Computed values

amorphous Ga-Zn oxide (Ga:Zn = 5:1), O atom (neighbours Ga at 1.83 Å (which has 4 O), Ga at 1.89 Å (5 O), Ga at 1.93 Å (3 O); 3.0 Å from the defect) at an O vacancy (charge 0; the missing O was bonded to 3 Ga; nearest metals Ga at 1.5 Å, Ga at 1.6 Å, Ga at 2.3 Å, Ga at 3.4 Å and Ga at 3.4 Å), 1 eV broadening, energy scale calibrated to ZnO's measured peak
functional: r²SCAN with half a core hole
remark: not checked against measurements; a learned potential made the glass
X-ray absorption cross-section σ at O K-edge peak 1 of 4: 1.15 Mb
peak absorption cross section at the oxygen K edge (2nd peak out of 4): 1.03 Mb
O K-edge absorption cross section at the 3rd of 4 peaks: 0.97 Mb
O K-edge absorption cross section at the 4th of 4 peaks: 0.52 Mb

diamond cubic Si, Pt-Zn pair (PtSi–ZnSi), charge -1, spin 1/2, about Cs symmetry, nucleus: Zn with 3 Si at 2.35 to 2.37 Å and 1 Pt at 2.54 Å, part of the defect, 2.54 Å from the atom with the most spin
functional: HSE06
remark: sensitive to the k-mesh; rough, as it's sensitive to the k-mesh; the isotropic part lacks core polarization
isotropic hyperfine coupling constant of ⁶⁷Zn: -10.5 MHz
⁶⁷Zn dipolar hyperfine coupling T (A∥ = a_iso + 2T): 2.11 MHz

bare Ir(111), band of the symmetric Ir-C stretch of CH2 bonded to two Ir (one mode per cell) at the reacting site after the step Me* → CH2* + H* (earlier: Me is adsorbed alone), 1.0 nm² cell
functional: r²SCAN+rVV10
remark: not checked against measurements; other bonds also changed, which the equation doesn't show; the product may have lower forms
IR intensity per cell with the field normal to the surface: 0.1 km/mol

monoclinic HfO2 in No. 14, Ta-Zr pair (TaHf–ZrHf), charge -1, spin 1, about C1 symmetry, nucleus: O with 2 Hf at 2.00 to 2.08 Å and 1 Ta at 2.12 Å, 2.12 Å from the atom with the most spin
functional: DD-PBE0 on HSE06 geometries
¹⁷O isotropic hyperfine coupling constant: 3.26 MHz
¹⁷O anisotropic HFCC A_aniso (A∥ = A_iso + 2A_aniso): -1.71 MHz
CQ(¹⁷O): -1.62 MHz
spin density integrated over the atom's Voronoi cell: 0.081 electrons

a 4-atom Nb cluster on bare wurtzite ZnO(10-10), unreacted with the surface
functional: PBEsol
remark: the same calculation in r2SCAN+rVV10 missed its lab check; rests on an intact structure that is metastable against reacting with the surface; the flat form isn't level
relative energy of the upright or heaped isomer with respect to the flat-lying isomer: 0.35 eV

clean hexagonal La2O3(0001) after uptake of 3.3 HBr/nm², removal of one surface atom as LaBr3(g), A = 1.20 nm² per surface cell
functional: rev-vdW-DF2//r²SCAN+rVV10
remark: not checked against measurements; a rebuilt layer, which a real surface needn't reach; an upper bound
ΔE_rem (minimum over sites found, any ligands supplied by the surface): 7.73 eV

Si4O5N2 glass, reaction Si-O + H2 → Si-H + H-O of one molecule with one Si-O bond, for one representative 1.62 Å Si–O bond, attacked Si coordinated by 3 O and 1 N, leaving O by 2 Si, Si–O–Si angle 124°
functional: r²SCAN on r²SCAN+rVV10 geometries
remark: barely checked against measurements; a learned potential made the glass; probably about 0.2 eV too low, to judge by coupled cluster on molecules; the attacked bond doesn't fully break
ETS (vs. free gas + empty glass): 2.67 eV
ETS − E(lowest state of the molecule beside the bond): 2.63 eV

cyclo[CH2CH2CH2CHCH2CH2CHCH]/θ-CuAl2(101), Al/Cu termination
functional: r²SCAN+rVV10//rev-vdW-DF2
remark: the same calculation in rev-vdW-DF2 missed its lab check
formation energy (reference species: CH4(g), H2(g)): 7.41 eV

(111) face of bare silver, ordered monolayer of the phosphonic acid C4H11O3P (R-PO(OH)2 → RPO3* + H2, R = butyl), molecules packed at 4.63 per nm², 1 to a cell
functional: optB88-vdW on rev-vdW-DF2 geometries
remark: not checked against measurements; noisy by about 0.05 eV
bare-surface work function Φ0: 4.78 eV

C_Si substitutional defect near the nitrided SiO2/4H-SiC(11-20) interface, 0.9 Å into the 4H-SiC from interface 1, at a site bonded to 1 C + 2 N + 1 O
functional: TASK
remark: one site in one model; shallow levels aren't counted
stable charge state q for all Fermi levels in the 4H-SiC gap: 0.00 e

a-InGaO (In:Ga = 2:1), O atom (bonded to 3 In; 2.33 Å from the defect) at an O vacancy (charge +2; the missing O was bonded to 3 In and 1 Ga; nearest metals In at 2.4 Å, Ga at 2.5 Å, In at 2.5 Å, In at 2.6 Å and Ga at 3.3 Å)
functional: r²SCAN
remark: such values missed their lab check; a learned potential made the glass; includes a lasting rearrangement of the glass
¹⁷O C_Q: 6.73 MHz
EFG asymmetry parameter η: 0.22

interstitial H near the interface of SiO2 on relaxed Si0.75Ge0.25(001), 8.6 Å into the Si0.75Ge0.25 from interface 1, bonded to 2 Si at charge +1, bonded to 1 Si at charge -1, Fermi level at the VBM of Si0.75Ge0.25, against H2 molecules
functional: r²SCAN
remark: one site in one model; its depth differs with its charge; not checked against measurements
E^f (q = -1): 1.79 eV

reaction Rh(EtCp)(cod)* + O* → Rh(cyclo[CCH2CH2CHCHCH2CH2CH])(EtCp)* + OH* on Rh(211) precovered with 7.9 O per nm², 1.78 nm² cell, cod: 1,5-cyclooctadiene
functional: optB88-vdW//rev-vdW-DF2
remark: the same calculation in rev-vdW-DF2 missed its lab check on clean surfaces' barriers; the barrier may be too high, as the path starts above the reactants' lowest state; the surface itself rearranges; it binds differently on the clean surface; the clean surface's cell may differ in width
ΔΔE_TS (covered − clean, each vs. gas phase): 3.02 eV

surface-bound C2H6 on aluminum-terminated NiAl(100)
functional: RPBE//rev-vdW-DF2
remark: the same calculation in rev-vdW-DF2 missed its lab check
adsorption energy E_ads (negative = bound): 0.08 eV
formation energy (reference species: CH4(g), H2(g)): 0.91 eV

a-InZnO (In:Zn = 1:2), O atom (bonded to 4 Zn at 1.91 to 1.97 Å), quenched, defect-free, sample ID 3
functional: HSE06 on r²SCAN geometries
remark: such values missed their lab check; a learned potential made the glass
¹⁷O C_Q: -1.79 MHz

diamond(111), with one H on each top C atom, etch step F2(g) → 2 F (near the surface, with no covalent bond to it), with none of the surface's bonds parted, where those two aren't free atoms, but lie 2.0 Å apart as the molecule's anion (the first reaction of F2 near the C-C back bond of (*C)3CH), 0.88 nm² cell
functional: RPBE//r²SCAN+rVV10
remark: not checked against measurements; a state is metallic, and so sensitive to the k-mesh; the gas has taken charge in one state, which semilocal DFT tends to put too low
energy of the product state with respect to the non-interacting reactants: -0.86 eV

bare WC(0001), ending in W, ordered monolayer of the carboxylic acid C5H10O2 (R-COOH → RCOO* + ½ H2, R = butyl)
functional: r²SCAN+rVV10 on rev-vdW-DF2 geometries
remark: this kind of calculation missed its lab check; at one density or more, a carboxylate has bent over, and binds through its carbon too
energetically most favorable coverage on a per-molecule basis (out of 3.9, 4.55 and 5.47): 5.47 molecules/nm²

HfO2 + 6.25 at.% Mg (cation basis), orthorhombic Pbca, antipolar, with 3.12% of O sites empty to balance the dopant charge, -2% biaxial strain relative to the polar phase's (001) plane, lowest-energy orientation for this phase, one Hf30Mg2O62 SQS cell
functional: PBEsol
remark: not checked against measurements
energy relative to the polar orthorhombic Pca2_1 film: -40.7 meV per formula unit

β-Si3N4, Hf-Hf pair (HfSi–HfSi), charge -1, spin 1/2, about C1 symmetry, nucleus: N with 2 Si at 1.67 to 1.68 Å and 1 Hf at 2.02 Å, 2.02 Å from the atom with the most spin
functional: HSE06
isotropic ¹⁴N hfcc: 8.14 MHz
¹⁴N dipolar HFCC A_dip (A∥ = A_iso + 2A_dip): 1.89 MHz
¹⁴N nuclear quadrupole coupling constant: 1.44 MHz
EFG asymmetry parameter η: 0.46
spin density integrated over the atom's Voronoi cell: 0.058 electrons
local s-channel spin population (PAW-sphere projection): 0.003 electrons

C-doped cubic BN (F-43m) with 3.12% of the B sites substituted (2.7×10²¹ cm⁻³), regular array of uncharged dopant atoms, r2SCAN-optimized cell of the undoped host, site point group 3m, spin-orbit effects omitted
functional: r²SCAN
remark: not checked against measurements; other states lie between the host-like edges
theoretical dopant-induced band-gap change ΔEg between host-derived band edges: -0.034 eV

clean α-Al2O3(1-102) surface, surface Al atom (bonded to 5 O, and to Cl of the adsorbate; 0.3 Å below the adsorbate-free surface's top heavy atom) beside intact adsorbed HfCl4, adsorption density 0.82 nm⁻²
functional: r²SCAN+rVV10
minimum Al–O bond length: 1.83 Å
longest Al–O bond: 1.98 Å
Al–Cl(ads) bond length: 2.30 Å

wurtzite GaN in No. 186, Cd-Fe pair (CdGa–FeGa), charge 0, spin 2, about C1 symmetry, nucleus: Ga with 4 N at 1.93 to 1.97 Å, 3.19 Å from the atom with the most spin
functional: r²SCAN on HSE06 geometries
nuclear quadrupole coupling constant (NQCC) of gallium-69: 10.3 MHz
spin density integrated over the atom's Voronoi cell: 0.012 electrons

bare TiN(111) with Ti as the outermost layer, etch step O2(g) → 2 O (each on 3 Ti) (O2 breaking its O-O bond), A = 0.93 nm² per surface cell
functional: r²SCAN+rVV10
remark: not checked against measurements; its electronic state is in doubt; r2SCAN+rVV10's magnetism here may be an artefact
reaction energy ΔEr from the isolated reactants to the product: -11.57 eV

amorphous mixed oxide of indium, gallium and zinc in the atomic proportions 1:3:2, O atom (neighbours Ga at 1.82 Å (which has 4 O), Ga at 1.88 Å (4 O), Zn at 1.96 Å (3 O); 2.97 Å from the defect) at an O vacancy (charge 0; the missing O was bonded to 1 In and 2 Zn; nearest metals Zn at 1.8 Å, In at 1.8 Å, Zn at 1.8 Å, In at 3.4 Å and In at 3.4 Å)
functional: HSE06 ΔSCF on r²SCAN geometries
remark: not checked against measurements; a learned potential made the glass
XPS chemical shift ΔEb of the O 1s level relative to its mean in the defect-free film: 0.22 eV

monoclinic ZrO2 in No. 14, Sr-Ti pair (SrZr–TiZr), q = -2
functional: r²SCAN
remark: such values missed their lab check, which had only other elements
Zr 3d EB(defective) − EB(pristine) in the initial-state picture for an atom 3.1 Å from the defect centre: -0.33 eV
Zr 3d EB(defective) − EB(pristine) in the initial-state picture for an atom 4.3 Å from the defect centre: -0.53 eV

TiSi in Pnma, Ir on Ti's site
functional: r²SCAN
remark: not checked against measurements
heat of solution of iridium (references: bulk Ir and bulk Ti): 1.82 eV

a-GaZnO (Ga:Zn = 2:1), O atom (neighbours Ga at 1.82 Å (which has 5 O), Zn at 1.90 Å (4 O), Zn at 1.94 Å (4 O)), pristine, quenched model 3, 1 eV broadening, energies calibrated against the measured ZnO peak
functional: r²SCAN with a full core hole
remark: not checked against measurements; a learned potential made the glass
X-ray absorption cross-section σ at O K-edge peak 1 of 3: 0.86 Mb
peak absorption cross section at the oxygen K edge (2nd peak out of 3): 1.07 Mb
O K-edge absorption cross section at the 3rd of 3 peaks: 0.56 Mb

aqueous oxidation of the Si-H bond of an edge Si(OH)-H group on an H-capped ten-atom silicon cage modelling the Si(100) face, by H2O2 with NH3, 3 more explicit waters, c(etchant) = 1 mol/L, etchant preassembled, oxidation in multiple steps
functional: ωB97M-V/SMD//B3LYP-D4
remark: this method missed its lab check
Gibbs free energy of the reactant complex relative to the separated reactants at 25 °C: 18.1 kJ mol⁻¹
ΔG_TS1 referenced to the separate reactants (Si–O bond making and H transfer, T = 25 °C): 39.1 kJ mol⁻¹
Gibbs free energy of the intermediate (adduct) relative to the separated reactants at 25 °C: 27.1 kJ mol⁻¹
relative free energy of the product complex (PC) at 25 °C, with the sum of the isolated reactants set to zero: -419.6 kJ mol⁻¹

MgZnO2 in Pmc21, Pt on Mg's site, an ordered alloy
functional: DD-RSH-CAM
most positive stable charge: 3 e
lower end of the stable charge-state range: -2 e

isolated Ag(ads) at step B (triangular microfacet) of Pt(111)
functional: transition-state theory on PBEsol
remark: the same calculation in r2SCAN+rVV10 missed its lab check on barriers
rate constant k(25 °C) per path for hops along the step's lower edge: 2.3e+06 s⁻¹
rate constant k(100 °C) per path for hops along the step's lower edge: 3.5e+07 s⁻¹
rate constant k(250 °C) per path for hops along the step's lower edge: 7.5e+08 s⁻¹
rate constant k(400 °C) per path for hops along the step's lower edge: 4.1e+09 s⁻¹

gas-phase dissociation MnCp(CO)2(N2) → MnCp(CO)2 + N2
functional: ωB97M-V//ωB97X-D3(BJ)
remark: not checked against measurements; the double hybrid and the other functionals disagree; a ground state's spin is unsure
BDE(0 K): 0.78 eV

In2O3 in the amorphous phase, O atom (bonded to 3 In at 2.10 to 2.11 Å), quenched, defect-free, sample ID 7
functional: HSE06 on r²SCAN geometries
remark: such values missed their lab check; a learned potential made the glass
¹⁷O C_Q: 4.62 MHz